{"formula": "α-cristobalite SiO2(101) with 4.9 single silanols per nm²", "case": "reaction O-Sn(NMe2)3* + H2 → O-SnH(NMe2)2* + HNMe2 (co-reactant's ligand exchange; following O-H* + Sn(NMe2)4 → O-Sn(NMe2)3* + HNMe2; the grafted Sn is bonded to one O of the surface), 1.63 nm² cell", "xc": "transition-state theory on HSE06-D3(BJ)//r²SCAN+rVV10", "remark": "r2SCAN+rVV10 missed its lab check on barriers", "log10 of the rate of crossing the barrier in s⁻¹ (from the gas at 1 Torr, per free site, 100 °C)": -6.4, "log10 of the rate of crossing the barrier in s⁻¹ (from the gas at 1 Torr, per free site, 200 °C)": -4.2, "log10 of the rate of crossing the barrier in s⁻¹ (from the gas at 1 Torr, per free site, 300 °C)": -2.8, "log10 of the rate of crossing the barrier in s⁻¹ (from the gas at 1 Torr, per free site, 400 °C)": -1.9}